Computed values

Crystal & Space group & Case & Functional & Remark & Result \\
\hline
tetragonal SrRu2SiP & No. 107 & Co_Ru, 1 of 10 replaced & DFT (r2SCAN) & doubtful: it includes the strain energy of another functional's geometry & energy of substitution 0.6 eV \\
Zr6VGa2 & - & (10-10) thin film, approximately 13 Å thick, indexed in the unit cell of the ordered structure & DFT (LDA) & - & DOS within ~0.2 eV of EF 1.089 states/eV per atom \\
tetragonal BaAu2SnSb & No. 119 & (100) surface, slab thickness = 7.1 Å & MGGAC & - & theoretical energy gap 0.0 eV \\
orthorhombic BaSr3Ir2O8 & No. 38 & - & DFT (r2SCAN) & - & DOS within ~0.4 eV of EF 0.442 states/eV per atom \\